At the r2SCAN ΔSCF on r2SCAN+rVV10 geometries level, a surface Ru atom (bonded to 6 Al and 4 Ru, and to Cl of the adsorbate; 0.1 Å above the adsorbate-free surface's top heavy atom; one of 4 alike) beside intact adsorbed Si2Cl6 on clean RuAl(110) (coverage 1.00 × 10¹⁴ cm⁻²) (remark: its lab check passed, but had no case like this; at best metastable, as a reacted form is lower) shows a Ru 3d5/2 core-level shift with respect to the substrate line of 0.02 eV, a Ru 3d5/2 CLS in the initial-state approximation, relative to the substrate peak of 0.12 eV and a Ru 3d5/2 core-level shift from the substrate line (final-state part only) of -0.10 eV.